First-principles data

crystal, symmetry, system, theory, remark, result
huntite-type Fe₃LaB₄O₁₂, -, "S(O) center (site 3 of 3), with 8.33% sulfur", r²SCAN+rVV10, not the ground state, net spin magnetic moment per cell 15 μB; largest atomic spin magnetic moment 4.068 μB
lutetium pyrosilicate, "C2/m, #12", "In(Si) center, 1 out of 8", MVS, -, net spin magnetic moment per cell 1.015 μB; largest atomic spin magnetic moment 0.623 μB
AlIn₂PAs₂, "P3m1, #156", "Ge(Al) center (next to 1 As and 3 P), 1 out of 8", r²SCAN+D3(BJ)-ATM, "doubtful: the moment doesn't fit the electron count, so bands are partly filled on this k-mesh", net spin magnetic moment per cell 0.556 μB; largest atomic spin magnetic moment 0.098 μB
Cd5HgS6, P2, "Bi substituting for S (next to 4 Cd), 1 in 12", LDA, doubtful, net spin magnetic moment per cell 0.009 μB; largest atomic spin magnetic moment 0.002 μB
sodium tetrachlorogallate, "P2₁2₁2₁, #19", "Cd(Na) center, 1 out of 4", TM, doubtful, net spin magnetic moment per cell 0.500 μB; largest atomic spin magnetic moment 0.194 μB
ilmenite-type nickel titanium oxide, -, "Ta(Ni) center, 1 out of 8", PBEsol, not the ground state, net spin magnetic moment per cell 11 μB; largest atomic spin magnetic moment 1.360 μB
LiH₂AsOF₆, "Imma, #74", "Vac(H) (q = 0) center, 44-atom host supercell", r²SCAN+rVV10, -, net spin magnetic moment per cell 1 μB
Ti4AlN3, P63/mmc, "Br substituting for N (site 2 of 2), 4.17% Br", PBEsol, "doubtful: the moment doesn't fit the electron count, so bands are partly filled on this k-mesh", net spin magnetic moment per cell 1.435 μB; largest atomic spin magnetic moment 0.054 μB
Si₂CN₄, "Pc, #7", "Mg(Si) center, 1 out of 8", r2SCAN, -, net spin magnetic moment per cell 2 μB; largest atomic spin magnetic moment 0.308 μB
ordered In₀.₅Ga₀.₅Te, -, "Ni(In) center in a sheet, 1 out of 9", r2SCAN, "doubtful: the moment doesn't fit the electron count, so bands are partly filled on this k-mesh", net spin magnetic moment per cell 1.5 μB; largest atomic spin magnetic moment 0.870 μB
FeSeS, "P2₁/c, #14", "P(S) center, 1 out of 8", r²SCAN+rVV10, -, net spin magnetic moment per cell 1 μB; largest atomic spin magnetic moment 0.600 μB
scheelite-type barium tungstate, -, "Ti(Ba) center, 1 out of 4", MVS, -, net spin magnetic moment per cell 1.993 μB; largest atomic spin magnetic moment 1.064 μB
Mn₂WSi, "P4/mmm, #123", "Mn(Si) (q = 0) center, 32-atom host supercell", r2SCAN, "doubtful: the moment doesn't fit the electron count, so bands are partly filled on this k-mesh", net spin magnetic moment per cell 1.963 μB; largest atomic spin magnetic moment 2.850 μB
monoclinic zinc diphosphide, -, "Pd(P) center (site 1 of 4), 1 out of 32", r2SCAN, -, net spin magnetic moment per cell 1 μB; largest atomic spin magnetic moment 0.198 μB
Ni₇Fe₅Mn₂, "P4/mmm, #123", "Ag(Ni) center (site 2 of 4), with 14.3% silver", r2SCAN, doubtful, net spin magnetic moment per cell 25.08 μB
trigonal selenium, -, "Mo(Se) center, with 3.7% molybdenum", DSH, doubtful, net spin magnetic moment per cell 2 μB; largest atomic spin magnetic moment 1.786 μB
VTi₂O₅, "C2/c, #15", "Va(O) (q = 0) center (next to 3 Ti and 1 V), 32-atom host supercell", r²SCAN+D3(BJ), -, net spin magnetic moment per cell 12 μB; largest atomic spin magnetic moment 2.013 μB
La₃SbO₃, "P1̄, #2", "Si(Sb) center, 1 out of 4", PBEsol, doubtful, net spin magnetic moment per cell 0.331 μB; largest atomic spin magnetic moment 0.104 μB
Fr2MoOCl5, I4mm, "neutral Mo interstitial, 36-atom cell", r2SCAN, -, net spin magnetic moment per cell 5.975 μB
Fr2LaAgBr6, Fm-3m, "neutral La interstitial, 40-atom cell", r²SCAN+D3(BJ), -, net spin magnetic moment per cell 1 μB; largest atomic spin magnetic moment 0.326 μB
beta-indium monoselenide, -, "Ir(Se) center, 1 out of 16", HSE06+D3(BJ), doubtful, net spin magnetic moment per cell 1 μB
double perovskite La₂MgGeO₆, -, "Gd(La) center, 1 out of 6", PBEsol, -, net spin magnetic moment per cell 7 μB; largest atomic spin magnetic moment 6.790 μB
magnesium orthosilicate, "Cmc2₁, #36", "Rh(Si) center, 1 out of 6", r2SCAN, -, net spin magnetic moment per cell 1 μB; largest atomic spin magnetic moment 0.513 μB
pyrite-type palladium pernitride, "Pa3̄, #205", "vanadium substitutional on palladium, 1 out of 16", r2SCAN, "doubtful: the moment doesn't fit the electron count, so bands are partly filled on this k-mesh", net spin magnetic moment per cell 2.482 μB; largest atomic spin magnetic moment 2.030 μB
BiTa₂K₃O₉, "P3̄m1, #164", "W(Ta) center, 1 out of 4", optB88-vdW, "doubtful: the moment doesn't fit the electron count, so bands are partly filled on this k-mesh", net spin magnetic moment per cell 0.863 μB; largest atomic spin magnetic moment 0.188 μB
B3 beryllium selenide, -, "Au(Be) center, 1 out of 27", r2SCAN, doubtful, net spin magnetic moment per cell 1 μB
ilmenite-type magnesium metagermanate, -, "Ru(Ge) center, 1 out of 8", r²SCAN-L, -, net spin magnetic moment per cell 2 μB; largest atomic spin magnetic moment 1.507 μB
Au₂Cs₃I, "P4/mmm, #123", "S(I) center, 1 out of 4", rMS-RPBEl, "doubtful: the moment doesn't fit the electron count, so bands are partly filled on this k-mesh", net spin magnetic moment per cell 0.886 μB; largest atomic spin magnetic moment 0.429 μB
CuAl3As2Se2, P-4m2, "S substituting for As, 1 in 8", PBEsol, doubtful, net spin magnetic moment per cell 0.323 μB; largest atomic spin magnetic moment 0.010 μB
BiAlSr₂O₆, "P2₁/c, #14", "Vac(Bi) (q = 0) center, 40-atom host supercell", N12, -, net spin magnetic moment per cell 5.002 μB; largest atomic spin magnetic moment 0.613 μB
Zn₆MgS₆Se, "R3m, #160", "Vac(Zn) (q = 0) center (site 6 of 6), 42-atom host supercell", PBEsol, "doubtful: the moment doesn't fit the electron count, so bands are partly filled on this k-mesh", net spin magnetic moment per cell 0.813 μB; largest atomic spin magnetic moment 0.111 μB
M-YTaO4, C2/c, "Sc substituting for Ta, 1 in 4", MS1, -, net spin magnetic moment per cell 2 μB; largest atomic spin magnetic moment 0.626 μB